Calculated properties

SOGGA gives Ag substituting for Cu (site 4 of 5) in SrMgCu10 (Pmmm) (1 in 40) a density of states within about 0.4 eV of the Fermi energy of 0.353 states/eV per atom. optPBE-vdW gives marcasite-type ruthenium dinitride a density of states within about 0.4 eV of the Fermi energy of 0.538 states/eV per atom. r2SCAN+D3(BJ) gives Mo_Pt in PtAg₃ (Pm3̄m) (11.1% Mo) a density of states within about 0.4 eV of the Fermi energy of 0.304 states/eV per atom, a spin polarisation in the vicinity of the Fermi level of -1.34 %, a net μ_spin per cell of 4.493 μ_B and a largest single-site spin moment (m_max) of 3.300 μ_B. HSE12 gives Fe₂Pt₃Ni₄ (C2/m) (remark: doubtful: the cell isn't fully relaxed) a density of states within about 0.4 eV of the Fermi energy of 0.287 states/eV per atom, a spin polarisation in the vicinity of the Fermi level of -24.74 % and a largest single-site spin moment (m_max) of 3.580 μ_B. GGA-PBEsol gives Mo substituting for Al in V2AlC MAX phase (P63/mmc) (1 in 8) a density of states within about 0.4 eV of the Fermi energy of 0.565 states/eV per atom. DFT-LDA gives neutral Fe_Rh in FeRh₂Al₃ (P4/mmm) (24-atom cell) a density of states within about 0.4 eV of the Fermi energy of 0.567 states/eV per atom, a spin polarisation in the vicinity of the Fermi level of -30.11 %, a net μ_spin per cell of 2.006 μ_B and a largest single-site spin moment (m_max) of 1.123 μ_B. r2SCAN+SOC predicts that NiAl₂ (I4/mmm) has a density of states within about 0.4 eV of the Fermi energy of 0.370 states/eV per atom. r2SCAN+rVV10 gives ordered Ti₂Si₀.₅Ge₀.₅WC₄ (Cm) a density of states within about 0.4 eV of the Fermi energy of 0.292 states/eV per atom. GGA-PBEsol gives Ni3Sn-type Ti₃In a density of states within about 0.4 eV of the Fermi energy of 1.243 states/eV per atom. r²SCAN gives neutral Pᵢ in La₄SbP₂Se (P2/m) (32-atom cell) a density of states within about 0.4 eV of the Fermi energy of 0.324 states/eV per atom. GGA-PBEsol gives Y₆Ge₂BiTe₃ (C2/m) (remark: doubtful: it relaxed to a cell whose proportions differ from the given one's by over 8%) a density of states within about 0.4 eV of the Fermi energy of 0.246 states/eV per atom. r²SCAN predicts that Pt_Ag in LaYAg₂ (Fm3̄m) (1 in 16) has a density of states within about 0.4 eV of the Fermi energy of 0.804 states/eV per atom. HSE predicts that Sr₃MgY₃S₈ (R3̄m) has a density of states within about 0.4 eV of the Fermi energy of 0.181 states/eV per atom. PBEsol+U gives Ti₄Co₇Ge₆ (Im3̄m) (remark: doubtful: the average over energy may be far from the value at the Fermi level itself, and can even change the other way) a density of states within about 0.4 eV of the Fermi energy of 0.733 states/eV per atom. HSE predicts that Pb substituting for Ti (next to 3 C and 1 N) in Ti8C3N2 (C2/m) (1 in 16) has a density of states within about 0.4 eV of the Fermi energy of 0.387 states/eV per atom. BEEF-vdW predicts that neutral Rh_Nb (8-fold site) in Nb₆WRh (I4/mmm) (32-atom cell) has a density of states within about 0.4 eV of the Fermi energy of 0.845 states/eV per atom. HSE12s gives neutral V_Te in Zr₂BTe (P6₃/mmc) (32-atom cell) a density of states within about 0.4 eV of the Fermi energy of 0.432 states/eV per atom. GGA-PBEsol predicts that a neutral V vacancy (11-fold site) in V5Ga3 (Fmmm) (32-atom cell) has a density of states within about 0.4 eV of the Fermi energy of 0.785 states/eV per atom. LDA+SOC gives neutral V_Ge in YMn₂Ge₂ (I4/mmm) (25-atom cell) a density of states within about 0.4 eV of the Fermi energy of 0.930 states/eV per atom, a net μ_spin per cell of 24.96 μ_B, a largest single-site spin moment (m_max) of 2.760 μ_B and a largest absolute orbital contribution to an atom's magnetic moment of 0.025 μ_B. HSE predicts that Hf₆Zr₂CN₇ (Pmmm) has a density of states within about 0.4 eV of the Fermi energy of 0.234 states/eV per atom. r2SCAN+D3(BJ) predicts that Na substituting for Ca in CaPtAl2 (R3m) (1 in 8) (remark: doubtful) has a density of states within about 0.4 eV of the Fermi energy of 0.359 states/eV per atom. vdW-DF gives NbAu₂ (Cmcm) a density of states within about 0.4 eV of the Fermi energy of 0.648 states/eV per atom. r2SCAN+SOC gives neutral V_Ti in MgZr₃Ti₂ (P4/mmm) (24-atom cell) a density of states within about 0.4 eV of the Fermi energy of 1.015 states/eV per atom. HSE predicts that neutral V_Bi (site 2 of 2) in Sc₄AsBi₃ (Cmmm) (32-atom cell) has a density of states within about 0.4 eV of the Fermi energy of 0.196 states/eV per atom. DFT-LDA gives Pd₁₂AuIn₃ (P4/mmm) a density of states within about 0.4 eV of the Fermi energy of 0.833 states/eV per atom. r2SCAN+SOC gives Pd₃Se₄ (I4₁/amd) a density of states within about 0.4 eV of the Fermi energy of 0.493 states/eV per atom. r2SCAN+SOC predicts that Pd₅Cu₂Sb (C2/m) has a density of states within about 0.4 eV of the Fermi energy of 0.394 states/eV per atom. HSE gives Au substituting for Rh in Y4RhAl (F-43m) (1 in 4) a density of states within about 0.4 eV of the Fermi energy of 0.653 states/eV per atom. r2SCAN+SOC gives Nb₅Pd₂ (I4/mmm) a density of states within about 0.4 eV of the Fermi energy of 0.872 states/eV per atom. optB88-vdW predicts that Mg3Zr4 (P63/m) has a density of states within about 0.4 eV of the Fermi energy of 0.899 states/eV per atom. DFT-LDA gives Ca₂Ir₂GaSi (P4mm) a density of states within about 0.4 eV of the Fermi energy of 0.415 states/eV per atom. HSE gives a neutral Zr interstitial in ZrWO4 (I41/amd) (24-atom cell) (remark: doubtful: a label or description may not fit the structure that was computed) a density of states within about 0.4 eV of the Fermi energy of 0.269 states/eV per atom.